DFT results

## antiferroelectric orthorhombic lead hafnate, uniaxial strain ε = +0.5% along [010]
PBE results
remark: doubtful
hole mass (harmonic mean over directions): 0.708 m_e

## Ni2GeSi (space group Pmc21), -1.2% equibiaxial strain in (001)
PBEsol results
lattice constant a: 3.387 Å
lattice constant b: 5.561 Å
lattice constant c: 5.259 Å
density: 7.314 g/cm³
mean distance to the nearest neighbour: 2.292 Å
shortest distance from Ni to its first shell of neighbours: 2.268 Å

## SrScCuS3 (space group Cmcm)
PBE results
calculated smallest direct gap: 1.106 eV

## ScGa3O6 (space group Cm), +2% equibiaxial strain in (001)
r²SCAN results
lattice constant a: 11.39 Å
lattice constant b: 3.116 Å
lattice constant c: 6.418 Å
density: 5.331 g/cm³
mean distance to the nearest neighbour: 1.916 Å
shortest distance from O to its first shell of neighbours: 1.843 Å